DFT results

When ZnSiS3 [No. 161] (under uniaxial strain of +1% in the [0001] direction) is calculated with HSE06@PBE, the calculated energy band gap is 1.06 eV.

We ran GFN1-xTB (tight binding) on Sn3Ge3Si2 [P3m1] (-1% biaxial strain in the (11-20) plane) and found that its average volume per atom is 26.3 Å³/atom.

When zinc chromite [No. 227] (under biaxial strain of -2.4% in the (001) plane) is calculated with LDA+U (remark: not the ground state), the total magnetic moment per atom is 0.86 μB/atom.

We ran GGA-PBEsol on Tl [Fm-3m] and found that its mean density of states in a window of roughly ±0.2 eV centred on EF is 0.568 states/eV per atom, its ħω_p (directional average) is 9.184 eV and its orientationally averaged ρλ figure of merit is 7.877 10⁻¹⁶ Ω m².

When InAlS3 [No. 194] is calculated with GGA-PBEsol, the calculated energy band gap is 0.85 eV.

We ran r2SCAN+D3(BJ) on Ta3MoS7Se [No. 156] and found that its ΔHf is -1.16 eV atom⁻¹.

We ran MACE-MPA-0 (machine-learned potential) on Cd2InPO2 [No. 139] and found that its softest optical mode frequency at q = 0 (negative if unstable) is -117.5 1/cm.

When PtNiTe2 [No. 160] (under biaxial strain of +0.5% in the (0001) plane) is calculated with PBE+D3(BJ), the mean density of states in a window of roughly ±0.2 eV centred on EF is 0.521 states/eV per atom, the mean Fermi velocity ⟨vF⟩ is 6.977 10⁵ m/s, the strain energy is 0.528 meV/atom and the mean in-plane stress (negative in compression) is 0.779 GPa.

When ordered WGe0.5Si1.5 [No. 38] is calculated with GGA-PBEsol (remark: doubtful), the mean density of states in a window of roughly ±0.2 eV centred on EF is 0.114 states/eV per atom.

When Mo5B2Si [No. 140] (P = 5 GPa) is calculated with r²SCAN, the ΔV/V is -1.694 %.

When TaNb5P6 [No. 8] is calculated with r²SCAN, the average volume per atom is 15.9 Å³/atom.

We ran r²SCAN on Na2BiSbO6 [No. 146] (under biaxial strain of -1% in the (0001) plane) and found that its strain energy is 2.437 meV/atom and its mean in-plane stress (negative in compression) is -2.756 GPa.

When antiperovskite Fe3GaC is calculated with r²SCAN (remark: doubtful), the longitudinal wave speed cL in a polycrystal is 6.149 km/s, the polycrystalline transverse sound velocity is 3.264 km/s and the ΘD (elastic) is 488.2 K.

We ran SCAN on ZrTiTa2Si2 [Amm2] (at 6 GPa) and found that its calculated energy band gap is 0.00 eV.

When CoCuGeSi [No. 26] (under uniaxial strain of +1.2% in the [010] direction) is calculated with GGA-PBEsol, the maximum distance from Ge to its first-shell neighbors is 2.720 Å and the average lateral strain is -0.347 %.

We ran PBE+D3(BJ) on Hg2AsCl [No. 156] (same cell size and shape as Cd2AsCl) and found that its softest optical mode frequency at q = 0 (negative if unstable) is 14.23 1/cm.